## Nb2CN (R-3m), (10-10) surface, 5.4 Å film
r²SCAN results
vacuum work function: 4.20 eV

## Ca1 Mn1 Si1(100) slab (P4/nmm, No. 129), slab thickness = 3.9 Å
PBEsol results
vacuum work function: 2.78 eV

## CoNiAl2 (P4/mmm), (110) surface, 4.1 Å film
PBEsol results
vacuum work function: 4.67 eV

## cobalt monophosphide, (001)-oriented film, ≈11-Å-thick layer
PBEsol results
vacuum work function: 5.08 eV